Calculated properties

According to LDA on r2SCAN+rVV10 geometries, an orthorhombic (Pca2_1) Hf₀.₅Zr₀.₅O₂(001) ferroelectric capacitor with O-terminated IrO₂(100) electrodes at zero bias (8 cation planes thick, ordered alloy, rutile IrO2 strained to fit the film, abrupt single-domain model, polarization counted from cubic fluorite, with 1/2 O added and 1/2 H added for each outermost cation at its top interface) (remark: not checked against measurements; sensitive to spin; such voltages were far off in lab checks, mostly with the wrong sign) has a built-in voltage (top electron barrier minus bottom, at zero displacement field) of 1.42 V.